Simulation summary

Compound & Symmetry & Functional & Formation energy [eV per atom] \\
\hline
orthorhombic Gd3Co3Ga & Cmcm, no. 63 & r2SCAN & -0.22 \\
Fe3Co7 & C2/m & r²SCAN+rVV10 & -0.12 \\
Nb2B3 & Cmcm & r2SCAN & -0.82 \\
orthorhombic KTlBr4 & Pnna, no. 52 & HSE06 & -1.06 \\
rhombohedral RbInO2 & R-3m, no. 166 & r2SCAN & -1.74 \\
trigonal CaZn2F6 & P-31m, no. 162 & r²SCAN+rVV10 & -3.15 \\
triclinic In5SnSb3Te & P1, no. 1 & optB86b-vdW & -0.07 \\
tetragonal TbNbRu2 & P4/mmm, no. 123 & r2SCAN & -0.38 \\
hexagonal GaAlSe2 & P-6m2, no. 187 & r²SCAN+rVV10 & -0.75 \\
2H-TaSe2 & P63/mmc & optB86b-vdW & -0.81 \\
tetragonal Cs3ReO4 & I-42m, no. 121 & rev-vdW-DF2 & -1.79 \\
tetragonal Ta2NbB2 & P4/mbm, no. 127 & r2SCAN & -0.73 \\